{"compound": "C₁₄H₃₀N₂O₁₄", "space_group": "No. 2", "method": "r2SCAN+rVV10 shifted to the HSE06 gap", "long-wavelength limit of the optical refractive index n∞": 1.57, "high-frequency dielectric constant ε∞": 2.48, "n at 589 nm": 1.59, "birefringence in the long-wavelength limit": 0.044, "double refraction for 589 nm light": 0.047, "Abbe no.": 69}
{"compound": "K₂Ag₂SnSe₄ (potassium silver tin selenide)", "space_group": "No. 13", "method": "r2SCAN+rVV10 shifted to the HSE06 gap", "long-wavelength limit of the optical refractive index n∞": 2.44, "high-frequency dielectric constant ε∞": 5.94, "n at 589 nm": 2.76, "birefringence in the long-wavelength limit": 0.207, "double refraction for 589 nm light": 0.332, "threshold energy for direct absorption of 1 per micrometer [eV]": 1.84}
{"compound": "Na₅LiCl₆ (sodium lithium chloride)", "space_group": "No. 12", "method": "r2SCAN shifted to the HSE06 gap", "long-wavelength limit of the optical refractive index n∞": 1.60, "high-frequency dielectric constant ε∞": 2.56, "n at 589 nm": 1.62, "birefringence in the long-wavelength limit": 0.000, "double refraction for 589 nm light": 0.000, "Abbe no.": 49}
{"compound": "BaCaBi4O8", "space_group": "R3m", "method": "r2SCAN shifted to the HSE06 gap", "long-wavelength limit of the optical refractive index n∞": 2.30, "high-frequency dielectric constant ε∞": 5.30, "n at 589 nm": 2.46, "birefringence in the long-wavelength limit": 0.002, "double refraction for 589 nm light": 0.046, "threshold energy for direct absorption of 1 per micrometer [eV]": 2.63}
{"compound": "melilite-type Ba₂CuGe₂O₇", "method": "r2SCAN shifted to the HSE06 gap", "long-wavelength limit of the optical refractive index n∞": 1.71, "high-frequency dielectric constant ε∞": 2.93, "n at 589 nm": 1.74, "birefringence in the long-wavelength limit": 0.020, "double refraction for 589 nm light": 0.028, "Abbe no.": 41}
{"compound": "Ni(NO3)2·4H2O", "space_group": "P-1", "method": "r2SCAN+U+rVV10 shifted to the HSE06 gap", "long-wavelength limit of the optical refractive index n∞": 1.61, "high-frequency dielectric constant ε∞": 2.58, "n at 589 nm": 1.63, "birefringence in the long-wavelength limit": 0.246, "double refraction for 589 nm light": 0.264, "Abbe no.": 45}
{"compound": "NaLiBaGeS₄", "space_group": "No. 82", "method": "r2SCAN shifted to the HSE06 gap", "long-wavelength limit of the optical refractive index n∞": 2.10, "high-frequency dielectric constant ε∞": 4.43, "n at 589 nm": 2.18, "birefringence in the long-wavelength limit": 0.007, "double refraction for 589 nm light": 0.008, "Abbe no.": 20}
{"compound": "C₁₃H₁₈ClNO₂", "space_group": "No. 2", "method": "r2SCAN+rVV10 shifted to the HSE06 gap", "long-wavelength limit of the optical refractive index n∞": 1.77, "high-frequency dielectric constant ε∞": 3.13, "n at 589 nm": 1.83, "birefringence in the long-wavelength limit": 0.439, "double refraction for 589 nm light": 0.542, "Abbe no.": 16}
{"compound": "CsAgZnSe₂ (cesium silver zinc selenide)", "space_group": "No. 67", "method": "r2SCAN+rVV10 shifted to the HSE06 gap", "long-wavelength limit of the optical refractive index n∞": 2.31, "high-frequency dielectric constant ε∞": 5.33, "n at 589 nm": 2.45, "birefringence in the long-wavelength limit": 0.101, "double refraction for 589 nm light": 0.138, "Abbe no.": 12}
{"compound": "C₃₂H₂₄N₂O₂", "space_group": "No. 2", "method": "r2SCAN+rVV10 shifted to the HSE06 gap", "long-wavelength limit of the optical refractive index n∞": 1.94, "high-frequency dielectric constant ε∞": 3.78, "n at 589 nm": 2.06, "birefringence in the long-wavelength limit": 0.527, "double refraction for 589 nm light": 0.694, "Abbe no.": 8.8}
{"compound": "SiH₂Se", "space_group": "No. 52", "method": "r2SCAN+rVV10 shifted to the HSE06 gap", "long-wavelength limit of the optical refractive index n∞": 1.98, "high-frequency dielectric constant ε∞": 3.90, "n at 589 nm": 2.04, "birefringence in the long-wavelength limit": 0.093, "double refraction for 589 nm light": 0.106, "Abbe no.": 23}
{"compound": "La₃FeSiS₇", "space_group": "No. 173", "method": "r2SCAN shifted to the HSE06 gap", "long-wavelength limit of the optical refractive index n∞": 2.67, "high-frequency dielectric constant ε∞": 7.11, "n at 589 nm": 2.97, "birefringence in the long-wavelength limit": 0.018, "double refraction for 589 nm light": 0.076, "threshold energy for direct absorption of 1 per micrometer [eV]": 1.60}
{"compound": "CsSrVF6", "space_group": "Imma", "method": "r2SCAN+U shifted to the HSE06 gap", "long-wavelength limit of the optical refractive index n∞": 1.48, "high-frequency dielectric constant ε∞": 2.19, "n at 589 nm": 1.49, "birefringence in the long-wavelength limit": 0.038, "double refraction for 589 nm light": 0.040, "Abbe no.": 79}
{"compound": "PbLu2Te4", "space_group": "P2/m", "method": "r2SCAN+rVV10 shifted to the HSE06 gap", "long-wavelength limit of the optical refractive index n∞": 3.05, "high-frequency dielectric constant ε∞": 9.33, "n at 589 nm": 3.58, "birefringence in the long-wavelength limit": 0.086, "double refraction for 589 nm light": 0.169, "threshold energy for direct absorption of 1 per micrometer [eV]": 2.35}
{"compound": "C9H6O3W", "space_group": "P21/m", "method": "r2SCAN+rVV10 shifted to the HSE06 gap", "long-wavelength limit of the optical refractive index n∞": 2.04, "high-frequency dielectric constant ε∞": 4.17, "n at 589 nm": 2.16, "birefringence in the long-wavelength limit": 0.141, "double refraction for 589 nm light": 0.225, "Abbe no.": 11}
{"compound": "C₂H₁₄N₂O₆P₂", "space_group": "No. 14", "method": "r2SCAN+rVV10 shifted to the HSE06 gap", "long-wavelength limit of the optical refractive index n∞": 1.55, "high-frequency dielectric constant ε∞": 2.39, "n at 589 nm": 1.56, "birefringence in the long-wavelength limit": 0.041, "double refraction for 589 nm light": 0.042, "Abbe no.": 75}
{"compound": "Na₆CuCl₈ (sodium copper chloride)", "space_group": "No. 139", "method": "r2SCAN shifted to the HSE06 gap", "long-wavelength limit of the optical refractive index n∞": 1.60, "high-frequency dielectric constant ε∞": 2.57, "n at 589 nm": 1.63, "birefringence in the long-wavelength limit": 0.024, "double refraction for 589 nm light": 0.027, "threshold energy for direct absorption of 1 per micrometer [eV]": 3.03}
{"compound": "Ca₂CoPoO₆", "space_group": "No. 14", "method": "r2SCAN+U shifted to the HSE06 gap", "long-wavelength limit of the optical refractive index n∞": 2.31, "high-frequency dielectric constant ε∞": 5.35, "n at 589 nm": 2.70, "birefringence in the long-wavelength limit": 0.024, "double refraction for 589 nm light": 0.073, "threshold energy for direct absorption of 1 per micrometer [eV]": 1.81}
{"compound": "BaAg2CuF6", "space_group": "P21/c", "method": "r2SCAN shifted to the HSE06 gap", "long-wavelength limit of the optical refractive index n∞": 1.61, "high-frequency dielectric constant ε∞": 2.59, "n at 589 nm": 1.63, "birefringence in the long-wavelength limit": 0.039, "double refraction for 589 nm light": 0.044, "Abbe no.": 46}
{"compound": "SrCa₂TeO₆", "space_group": "No. 14", "method": "r2SCAN shifted to the HSE06 gap", "long-wavelength limit of the optical refractive index n∞": 1.81, "high-frequency dielectric constant ε∞": 3.28, "n at 589 nm": 1.83, "birefringence in the long-wavelength limit": 0.022, "double refraction for 589 nm light": 0.023, "Abbe no.": 49}
{"compound": "AgF (argentous fluoride)", "space_group": "No. 194", "method": "r2SCAN shifted to the HSE06 gap", "long-wavelength limit of the optical refractive index n∞": 1.94, "high-frequency dielectric constant ε∞": 3.78, "n at 589 nm": 2.03, "birefringence in the long-wavelength limit": 0.002, "double refraction for 589 nm light": 0.012, "threshold energy for direct absorption of 1 per micrometer [eV]": 2.66, "experiment": "AgF (Fm-3m): electronic permittivity 2.99 (low temperature); AgF (phase not stated): refractive index 1.73 (long-wavelength limit, n infinity)"}
{"compound": "CsK2PuI6", "space_group": "R3", "method": "r2SCAN+rVV10 shifted to the HSE06 gap", "long-wavelength limit of the optical refractive index n∞": 1.72, "high-frequency dielectric constant ε∞": 2.97, "n at 589 nm": 1.76, "birefringence in the long-wavelength limit": 0.011, "double refraction for 589 nm light": 0.014, "Abbe no.": 29}
{"compound": "Li₄FeH₆ (lithium iron hydride)", "space_group": "No. 167", "method": "r2SCAN shifted to the HSE06 gap", "long-wavelength limit of the optical refractive index n∞": 1.89, "high-frequency dielectric constant ε∞": 3.57, "n at 589 nm": 1.94, "birefringence in the long-wavelength limit": 0.017, "double refraction for 589 nm light": 0.020, "Abbe no.": 27}
{"compound": "LiMnPaSe₄ (lithium manganese protactinium selenide)", "space_group": "No. 74", "method": "r2SCAN+rVV10 shifted to the HSE06 gap", "long-wavelength limit of the optical refractive index n∞": 2.65, "high-frequency dielectric constant ε∞": 7.04, "n at 589 nm": 3.28, "birefringence in the long-wavelength limit": 0.161, "double refraction for 589 nm light": 0.312, "threshold energy for direct absorption of 1 per micrometer [eV]": 1.96}